Relaxed structures from a DFT study of these cases, among others:
- the removal of one surface atom as Cu(g) on bare Cu(100)
- the removal of one surface atom as CuCl(g) on initially bare Cu(100), after adsorbing 1.0 Cl per nm²
- the reaction 1/2 Cl2(g) → Cl(surface) on initially bare Cu(100), after adsorbing 1.0 Cl per nm²
- the reaction Cl(g) → Cl(surface) on initially bare Cu(100), after adsorbing 1.0 Cl per nm²
- the reaction HCl(g) → Cl(surface) + 1/2 H2(g) on initially bare Cu(100), after adsorbing 1.0 Cl per nm²
- the removal of one surface atom as Cu(g) on initially bare Cu(100), after adsorbing 1.0 Cl per nm²
- the removal of one surface atom as CuCl2(g) on initially bare Cu(100), after adsorbing 3.9 Cl per nm²
- the reaction HCl(g) → Cl(surface) + 1/2 H2(g) on initially bare Cu(100), after adsorbing 3.9 Cl per nm²

They can include metastable forms and reference structures, such as a clean host or a free molecule. Learned potentials proposed many of the starting structures, and made any amorphous part.

The surface at one coverage (Cl16Cu80), relaxed in r2SCAN+rVV10 with the first 32 atoms held:
96
Lattice="10.07 0 0 0 10.07 0 0 0 27" pbc="T T F"
Cu 1.259 1.259 2
Cu 3.776 1.259 2
Cu 6.294 1.259 2
Cu 8.811 1.259 2
Cu 1.259 3.776 2
Cu 3.776 3.776 2
Cu 6.294 3.776 2
Cu 8.811 3.776 2
Cu 1.259 6.294 2
Cu 3.776 6.294 2
Cu 6.294 6.294 2
Cu 8.811 6.294 2
Cu 1.259 8.811 2
Cu 3.776 8.811 2
Cu 6.294 8.811 2
Cu 8.811 8.811 2
Cu 0 0 3.78
Cu 2.518 0 3.78
Cu 5.035 0 3.78
Cu 7.552 0 3.78
Cu 0 2.518 3.78
Cu 2.518 2.518 3.78
Cu 5.035 2.518 3.78
Cu 7.552 2.518 3.78
Cu 0 5.035 3.78
Cu 2.518 5.035 3.78
Cu 5.035 5.035 3.78
Cu 7.552 5.035 3.78
Cu 0 7.552 3.78
Cu 2.518 7.552 3.78
Cu 5.035 7.552 3.78
Cu 7.552 7.552 3.78
Cu 6.291 1.254 5.548
Cu 8.813 1.253 5.549
Cu 1.256 6.289 5.548
Cu 3.778 6.288 5.549
Cu 1.273 1.257 5.576
Cu 3.762 1.258 5.576
Cu 1.274 3.759 5.579
Cu 3.761 3.757 5.579
Cu 6.309 3.799 5.564
Cu 8.795 3.801 5.566
Cu 6.309 6.293 5.576
Cu 8.797 6.293 5.576
Cu 1.274 8.834 5.564
Cu 3.76 8.836 5.566
Cu 6.309 8.794 5.579
Cu 8.797 8.792 5.579
Cu 5.056 0.021 7.309
Cu 10.052 0.012 7.305
Cu 5.066 2.543 7.295
Cu 7.548 2.497 7.294
Cu 10.041 2.545 7.287
Cu 5.017 5.047 7.305
Cu 0.021 5.056 7.309
Cu 2.513 7.532 7.294
Cu 0.031 7.578 7.295
Cu 5.006 7.58 7.287
Cu 2.52 2.515 7.419
Cu 2.517 5.017 7.405
Cu 7.554 4.971 7.39
Cu 7.556 7.55 7.419
Cu 2.519 10.006 7.39
Cu 7.552 10.052 7.405
Cu 8.851 1.315 9.044
Cu 3.817 6.35 9.044
Cu 6.25 1.337 9.071
Cu 1.121 3.768 9.098
Cu 3.918 3.769 9.109
Cu 1.215 6.372 9.071
Cu 6.157 8.803 9.098
Cu 8.953 8.804 9.109
Cl 2.499 1.11 9.332
Cl 7.535 6.145 9.332
Cl 9.49 2.969 10.419
Cl 4.456 8.004 10.419
Cl 5.527 2.932 10.514
Cl 0.492 7.968 10.514
Cl 2.484 4.892 10.73
Cl 7.519 9.927 10.73
Cu 9.716 2.5 12.72
Cu 4.681 7.535 12.719
Cu 5.893 3.604 12.783
Cu 0.858 8.639 12.783
Cl 1.239 0.852 12.851
Cl 6.274 5.887 12.851
Cu 2.234 4.999 13.12
Cu 7.269 10.034 13.12
Cu 3.442 1.21 13.18
Cu 8.477 6.245 13.179
Cl 10.044 4.695 13.43
Cl 5.009 9.73 13.43
Cl 7.559 2.198 13.475
Cl 2.524 7.233 13.475
Cl 3.752 3.391 13.656
Cl 8.787 8.425 13.656
